First-principles data

When CuAg (11-20) [P3m1, No. 156] (5.5 Å film) is calculated with r2SCAN (remark: doubtful: it includes the strain energy of another functional's geometry), the surface energy is 1.19 J/m2.

We ran PBE on Cd2SeTe (11-20) [P3m1, No. 156] (6.8 Å film) and found that its surface energy is 0.20 J/m2.

When TiGe2O6 (001) [C2, No. 5] (5.8 Å film) is calculated with PBEsol, the surface energy is 1.47 J/m2.

When GaP (110) (13.5 Å film) is calculated with PBE+D3(BJ), the surface energy is 1.02 J/m2. Experimentally, it has a surface energy of 1.9 J/m² (zinc-blende, (110) face).

We ran PBE+D3(BJ) on GeSiO4 (001) [C2, No. 5] (19.0 Å film) (remark: doubtful: it includes the strain energy of another functional's geometry) and found that its surface energy is 1.32 J/m2.

We ran r2SCAN on Ga2ZrScGe2 (010) [Amm2, No. 38] (3.9 Å film) and found that its surface energy is 1.21 J/m2.

We ran Buckingham (force field) on columbite TiO2 (001) (4.9 Å film) and found that its surface energy is 1.77 J/m2. Experimentally, TiO2 (rutile, P42/mnm) has a mean surface energy of 2.2 J/m² (anhydrous surface).

When TaSi2C3 (11-20) [P3m1, No. 156] (9.5 Å film) is calculated with LDA (remark: doubtful: it includes the strain energy of another functional's geometry), the surface energy is 2.51 J/m2.

When NaCl-type LaAs (001) (9.3 Å film) is calculated with PBE, the surface energy is 0.56 J/m2.

When the (111) surface of Cu [Fm-3m] (12.4 Å film) is calculated with LDA (VWN) (remark: doubtful: it includes the strain energy of another functional's geometry), the surface energy is 1.80 J/m2. In the lab, Cu (Fm-3m) shows a mean surface energy of 1.65 J/m².

When ZnCdSeTe (11-20) [P3m1, No. 156] (4.3 Å film) is calculated with PBEsol, the surface energy is 0.17 J/m2.

We ran LDA on zinc-blende HfC (110) [F-43m, No. 216] (14.1 Å film) (remark: doubtful: it includes the strain energy of another functional's geometry) and found that its surface energy is 2.35 J/m2. In experiments on HfC (phase not stated), the mean surface energy is 2.13 J/m² (1723 K, multiphase equilibrium).